Simulation summary

Ba2W2N5 (space group P21/c, no. 14) by r2SCAN -> shear modulus G 23 GPa, Young's modulus 59 GPa
Ba3IrO5 (space group P4/mmm, no. 123) by r2SCAN -> shear modulus G 51 GPa, Young's modulus 132 GPa
Y16ZnRu15O48 (space group P-1, no. 2) by r2SCAN -> shear modulus G 71 GPa, Young's modulus 190 GPa
Ni3TeSe (space group P21/m, no. 11) by r²SCAN+rVV10 -> shear modulus G 42 GPa, Young's modulus 111 GPa